Simulation summary

Task: estimate the GGA-PBEsol result for AlCu (Pmma, No. 51) (remark: doubtful).
Answer: average band velocity magnitude at EF 7.553 10⁵ m/s

Q: What does GGA-PBEsol give for ε-TiH2 (remark: doubtful)?
A: The average band velocity magnitude at EF is 2.269 10⁵ m/s.

Task: estimate the GGA-PBEsol result for L12 LaSn3 (at the lattice parameters of LaPb3) (remark: doubtful).
Answer: average band velocity magnitude at EF 5.679 10⁵ m/s

Q: What does GGA-PBE give for SrSi (Cmcm, No. 63) (remark: doubtful)?
A: The average band velocity magnitude at EF is 3.602 10⁵ m/s.

Task: estimate the revPBE result for RhAl3 (Pm-3m) (remark: doubtful).
Answer: average band velocity magnitude at EF 5.843 10⁵ m/s

Q: What does PW91 give for rock-salt ZnSe?
A: The average band velocity magnitude at EF is 4.827 10⁵ m/s and the energy relative to zinc blende is 310.1 meV atom⁻¹.

Task: estimate the optB88-vdW result for NiMo (Pm-3m, No. 221) (remark: doubtful).
Answer: average band velocity magnitude at EF 3.192 10⁵ m/s

Task: estimate the r2SCAN+D3(BJ) result for α′-Ag3In (Pm-3m, No. 221) (at a pressure of 5 GPa).
Answer: average band velocity magnitude at EF 13.20 10⁵ m/s

Q: What does r2SCAN meta-GGA give for RuIrCuAg (P4mm, No. 99) (remark: doubtful)?
A: The average band velocity magnitude at EF is 4.363 10⁵ m/s.

Task: estimate the DFT-LDA result for BeSnS2 (P3m1, No. 156) (at the lattice parameters of BeZnS2) (remark: doubtful).
Answer: average band velocity magnitude at EF 4.767 10⁵ m/s

Q: What does GGA-PBEsol give for ordered Ta0.5Nb0.5N (P4/mmm, No. 123) (remark: doubtful)?
A: The average band velocity magnitude at EF is 8.494 10⁵ m/s.

Q: What does GGA-PBEsol give for YGa2 (P6/mmm, No. 191) (-2.25% biaxial strain in (11-20), no Poisson relaxation)?
A: The average band velocity magnitude at EF is 6.303 10⁵ m/s, the ħω_p (directional average) is 4.954 eV, the orientation-averaged ρλ product is 14.09 10⁻¹⁶ Ω m², the ΔE vs. the undeformed cell is 12.86 meV atom⁻¹ and the mean in-plane stress σ∥ (positive = tensile) is -4.767 GPa.

Task: estimate the r2SCAN meta-GGA result for MgAl (Fd-3m, No. 227) (at the lattice parameters of LiAl) (remark: doubtful).
Answer: average band velocity magnitude at EF 10.80 10⁵ m/s

Task: estimate the GGA-PBEsol result for NiCuAl2 (R3m) (on the lattice of AgCuAl2) (remark: doubtful).
Answer: average band velocity magnitude at EF 4.822 10⁵ m/s

Task: estimate the PBEsol+D3(BJ) result for hcp Zn (P63/mmc) (+1.2% biaxial strain in the (0001) plane).
Answer: average band velocity magnitude at EF 13.02 10⁵ m/s, ħω_p (directional average) 9.160 eV, ab-plane unscreened plasma frequency 7.722 eV, intraband plasma frequency ωp (E ∥ c) 11.51 eV, orientation-averaged ρλ product 9.079 10⁻¹⁶ Ω m² and product of resistivity and electron mean free path in the ab plane 11.79 10⁻¹⁶ Ω m²
When unstrained Zn (P63/mmc) is measured, the plasma energy is 10 eV.

Q: What does r2SCAN meta-GGA give for RuCu2Al (P-3m1, No. 164) (at the lattice parameters of AgCu2Al) (remark: doubtful)?
A: The average band velocity magnitude at EF is 3.020 10⁵ m/s.

Task: estimate the GGA-PBEsol result for AuCu3-type LaTl3 (remark: doubtful).
Answer: average band velocity magnitude at EF 6.340 10⁵ m/s

Q: What does r2SCAN meta-GGA give for NiPtCu2 (I4/mmm, No. 139)?
A: The average band velocity magnitude at EF is 3.594 10⁵ m/s, the G_VRH is 57.49 GPa, the Hill Young's modulus EH is 157.7 GPa, the C11 is 245.5 GPa, the C12 is 192.7 GPa and the C13 is 178.5 GPa.

Q: What does GGA-PBEsol give for full-Heusler VFe2Ga?
A: The average band velocity magnitude at EF is 2.173 10⁵ m/s, the G_VRH is 133.3 GPa, the Hill Young's modulus EH is 339.1 GPa, the C11 is 412.6 GPa, the C12 is 165.9 GPa and the C44 is 140.4 GPa.

Task: estimate the GGA-PBEsol result for Au2InSn (P-6m2, No. 187) (at the lattice parameters of Au2AgSn) (remark: doubtful).
Answer: average band velocity magnitude at EF 10.90 10⁵ m/s and intraband plasma frequency ωp (E ∥ c) 6.179 eV

Q: What does GGA-PBEsol give for Ga (Cmce, No. 64) (remark: doubtful)?
A: The average band velocity magnitude at EF is 7.706 10⁵ m/s.

Q: What does r2SCAN meta-GGA give for hexagonal close-packed Zr (uniaxial strain ε = -1.2% along [11-20]) (remark: doubtful)?
A: The average band velocity magnitude at EF is 3.397 10⁵ m/s.

Task: estimate the r2SCAN meta-GGA result for AuCu2In (P3m1, No. 156) (remark: doubtful).
Answer: average band velocity magnitude at EF 9.068 10⁵ m/s

Task: estimate the GGA-PBEsol result for AgPt (P-3m1, No. 164) (at the lattice parameters of AgAl) (remark: doubtful).
Answer: average band velocity magnitude at EF 3.733 10⁵ m/s